Simulation summary

- TiVAl2 (P4/mmm), (110) surface, 9.6 Å film: WC average DOS within approximately ±0.2 eV of the Fermi level 0.817 states/eV per atom